Computed values

crystal  symmetry  case  functional  remark  result
trigonal PbCd5Se6  P3m1  +2.4% biaxial strain in the (0001) plane  PET-OMAD-S (machine-learned potential)  -  volume 30.4 Å3/atom
hexagonal AgMgN  P63/mmc  -  GGA-PBEsol  without LO-TO splitting  highest phonon wavenumber at q = 0 (without LO–TO splitting) 583 1/cm
orthorhombic BaZrSe3  Pnma  -  r²SCAN  -  Debye temperature ΘD from the average sound velocity 237.4 K
HfNbRe2  C2/m  -  SCAN  doubtful: it includes the strain energy of another functional's geometry  E_form -0.21 eV/atom
Cd3Zn2O5  R-3m  -  PET-MAD-S 1.6 (machine-learned potential)  -  volume 11.6 Å3/atom
rhombohedral Li2TiWO6  R3  -1.2% uniaxial strain along [0001]  GGA-PBE  -  cell length a 5.125 angstrom; unit-cell edge length c 13.55 angstrom; mass density 5.521 g/cc; average nearest-neighbor distance ⟨dNN⟩ 1.892 angstrom; minimum first-shell distance around O 1.844 angstrom; maximum first-shell O–neighbour separation r_max 2.275 angstrom
hexagonal LaNbInC  P63mc  -  r²SCAN  -  volume 20.0 Å3/atom
orthorhombic TaHfCN  Pmm2  -  rVV10  -  E_form -0.71 eV/atom
monoclinic Ta2VMn  P2/m  +2% biaxial strain in the (001) plane  SCAN  -  theoretical band gap 0.00 eV
In2AlP2Sb  Imm2  -  GGA-PBEsol  doubtful: the gap is so narrow that the bands may be inverted  me* 0.06 m0
orthorhombic Sb2O3  Fdd2  on the lattice of Au2O3  GLLB-SC  -  me* 0.31 m0
orthorhombic CoPt2Ni  Cmmm  -  GGA-PBE  -  E_form -0.09 eV/atom